Calculated properties

otherwise H-covered Si(110), reaction C2H2(g) → C2H2* (addition to dangling bonds; one C atom bonds to each site) at two top atoms that surface each other across a trough (bare Si and bare Si), 1.25 nm² cell by RPBE//r2SCAN+rVV10 (remark: not checked against measurements; its electronic state is in doubt) => binding energy before reaction (negative if bound) 0.08 eV
amorphous SiO2 with 4.1 OH per nm², etch step (*O)2Si(OH)2 + HF(g) → (*O)2SiF(OH) + H2O(g) (HF replacing OH, with a neighbouring group of the surface as the proton's relay), at a site where one Si atom starts bonded to O at 1.60, O at 1.63, O at 1.64, O at 1.64 Å, 1.45 nm² cell by rev-vdW-DF2//r2SCAN+rVV10 (remark: not checked against measurements; one patch of a glass that a learned potential made; one site of one small amorphous model; the surface is metastable, as it has a lower form) => initial-state adsorption energy E_ads (negative values indicate binding) -0.74 eV, reaction energy from the separated reactants to the separated products -0.05 eV, reaction energy ΔE = E(separated products) − E(separated reactants), best site found -0.27 eV, energy of reaction from the isolated reactants to the adsorbed products, without desorption -0.20 eV